Simulation summary

Within r2SCAN meta-GGA, Zr₄CoPd (No. 124) is found to have a wavelength (dip in reflectance) of 470 nm and a reflectance (dip in reflectance) of 52 %.

Within r2SCAN meta-GGA, LiOsO₄ (No. 13) is found to have a wavelength (dip in reflectance) of 670 nm and a reflectance (dip in reflectance) of 10 %.

Within r2SCAN meta-GGA, La₄Pd₁₂As (No. 229) is found to have a wavelength (dip in reflectance) of 550 nm and a reflectance (dip in reflectance) of 43 %.

Ca2RhSb2 (C2/m) was studied in r2SCAN+rVV10, where its wavelength (dip in reflectance) equals 660 nm and its reflectance (dip in reflectance) equals 38 %.

Within r2SCAN meta-GGA, MnFeAl₂ (No. 123) is found to have a wavelength (dip in reflectance) of 440 nm and a reflectance (dip in reflectance) of 46 %.

La3PtAl3Ge2 (P-62m) was studied in r2SCAN meta-GGA, where its wavelength (dip in reflectance) equals 440 nm and its reflectance (dip in reflectance) equals 51 %.

Within r2SCAN meta-GGA, Sc₂CoSn₆ (No. 65) is found to have a wavelength (dip in reflectance) of 460 nm and a reflectance (dip in reflectance) of 53 %.

Within r2SCAN+rVV10, SrTi₈S₁₆ (No. 164) is found to have a wavelength (dip in reflectance) of 400 nm and a reflectance (dip in reflectance) of 21 %.

Y₂RhIrAl (No. 44) was studied in r2SCAN meta-GGA, where its wavelength (dip in reflectance) equals 490 nm and its reflectance (dip in reflectance) equals 43 %.

Within r2SCAN meta-GGA, Ba₂AuZn₄Ge₃ (No. 115) is found to have a wavelength (dip in reflectance) of 720 nm and a reflectance (dip in reflectance) of 44 %.

Within r2SCAN+rVV10, Cu₂SiTe₄ (No. 121) is found to have a wavelength (dip in reflectance) of 640 nm and a reflectance (dip in reflectance) of 13 %.

Within r2SCAN meta-GGA, YMg₅ (No. 189) is found to have a wavelength (dip in reflectance) of 650 nm and a reflectance (dip in reflectance) of 66 %.

Ti4C2AsTe (P-6m2) was studied in r2SCAN meta-GGA, where its wavelength (dip in reflectance) equals 430 nm and its reflectance (dip in reflectance) equals 39 %.

YScZn₁₀ (No. 47) was studied in r2SCAN meta-GGA, where its wavelength (dip in reflectance) equals 440 nm and its reflectance (dip in reflectance) equals 52 %.

SrZn2 (Imma) was studied in r2SCAN meta-GGA, where its wavelength (dip in reflectance) equals 700 nm and its reflectance (dip in reflectance) equals 54 %.

Within r2SCAN meta-GGA, BaRuAsF (No. 129) is found to have a wavelength (dip in reflectance) of 480 nm and a reflectance (dip in reflectance) of 27 %.